Calculated properties

We ran r²SCAN on a Zn atom (bonded to 4 O; 3.62 Å from the defect) at an O vacancy with one H 4.0 Å away (charge -1; as H on metal; the missing O was bonded to 4 Zn; the metals nearest to the vacant site are In at 1.9 Å, Zn at 2.0 Å, Zn at 2.0 Å, Zn at 2.0 Å and In at 3.2 Å) in amorphous In-Zn mixed oxide with a molar In-to-Zn ratio of 1:5 (remark: such values missed their lab check; a learned potential made the glass; it may ionize in a larger cell; metals trap two of the electrons, and in HSE06 such forms are almost never as stable as charge +1) and found that its quadrupole coupling C_Q of ⁶⁷Zn is -11.1 MHz and its field-gradient asymmetry η is 0.49. We ran HSE06 on r2SCAN geometries on a Zn atom (bonded to 4 O; 3.58 Å from the defect) at an O vacancy holding one H (charge +1; as H on metal; the missing O was bonded to 1 In and 2 Zn; nearest metals Zn at 1.9 Å, In at 1.9 Å, Zn at 2.4 Å, In at 3.4 Å and In at 3.5 Å) in amorphous In-Zn mixed oxide with a molar In-to-Zn ratio of 2:1 (remark: such values missed their lab check; a learned potential made the glass) and found that its quadrupole coupling C_Q of ⁶⁷Zn is -16.1 MHz. We ran LAK on r2SCAN geometries on a Zn atom (bonded to 4 O at 1.95 to 2.06 Å) in non-crystalline In–Ga–Zn oxide with [In]:[Ga]:[Zn] = 1:2:1 (defect-free, quenched sample 8) (remark: such values missed their lab check; a learned potential made the glass; the sign means little, as η is near 1) and found that its quadrupole coupling C_Q of ⁶⁷Zn is -22.0 MHz. When a Zn atom (bonded to 4 O; 2.63 Å from the defect) at interstitial H (charge +1; as a hydroxyl; nearest metals Ga at 2.5 Å, Zn at 2.6 Å, Ga at 3.2 Å, Zn at 3.3 Å and Ga at 3.3 Å) in amorphous Ga-Zn mixed oxide with a molar Ga-to-Zn ratio of 2:1 is calculated with LAK on r2SCAN geometries (remark: such values missed their lab check; a learned potential made the glass; includes a lasting rearrangement of the glass), the quadrupole coupling C_Q of ⁶⁷Zn is 34.4 MHz. We ran HSE06 on r2SCAN geometries on a Zn atom (bonded to 4 O; 2.54 Å from the defect) at interstitial H (charge -1; as a hydroxyl; nearest metals Zn at 2.5 Å, Ga at 2.5 Å, Zn at 2.5 Å, Ga at 2.6 Å and Ga at 3.0 Å) in amorphous Ga-Zn mixed oxide with a molar Ga-to-Zn ratio of 1:1 (remark: such values missed their lab check; a learned potential made the glass; metals trap two of the electrons; includes a lasting rearrangement of the glass) and found that its quadrupole coupling C_Q of ⁶⁷Zn is -24.5 MHz. When a Zn atom (bonded to 4 O; 3.29 Å from the defect) at two interstitial H from a split H2 (charge 0; as one H on metal and a hydroxyl; the metals nearest to either H are Zn at 1.6 Å, In at 2.7 Å, In at 2.8 Å, Zn at 2.8 Å and In at 3.1 Å) in non-crystalline In–Ga–Zn oxide with [In]:[Ga]:[Zn] = 2:1:2 is calculated with HSE06 on r2SCAN geometries (remark: such values missed their lab check; a learned potential made the glass), the quadrupole coupling C_Q of ⁶⁷Zn is -19.9 MHz. When a Zn atom (neighbours O at 1.91, 1.98 and 2.08 Å; H at 1.63 Å; nearest metal Zn at 2.73 Å; 1.63 Å from the defect) at interstitial H (charge -1; as H on metal; nearest metals Zn at 1.6 Å, Zn at 1.7 Å, Zn at 2.0 Å, Zn at 2.7 Å and Zn at 3.4 Å) in amorphous Ga-Zn oxide (Ga:Zn = 1:2) is calculated with r²SCAN (remark: such values missed their lab check; a learned potential made the glass; usually not the lowest form at this charge), the quadrupole coupling C_Q of ⁶⁷Zn is 24.7 MHz and the field-gradient asymmetry η is 0.78. We ran LAK on r2SCAN geometries on a Zn atom (bonded to 4 O; 3.24 Å from the defect) at interstitial H (charge -1; as H on metal; nearest metals In at 1.8 Å, In at 2.1 Å, Zn at 2.2 Å, Zn at 2.4 Å and Zn at 3.2 Å) in non-crystalline In–Ga–Zn oxide with [In]:[Ga]:[Zn] = 1:1:4 (remark: such values missed their lab check; a learned potential made the glass; usually not the lowest form at this charge) and found that its quadrupole coupling C_Q of ⁶⁷Zn is -17.5 MHz.